First-principles data

rhombohedral scandium magnesium hafnium oxide Sc2MgHfO6 (No. 148), P = 3 GPa by rSCAN (remark: doubtful) -> hole eff. mass (directional harmonic avg.) 2.843 m_e
orthorhombic CsLuSeTe (No. 25) by LAK (remark: doubtful: it includes the strain energy of another functional's geometry) -> enthalpy of formation -1.4 eV per atom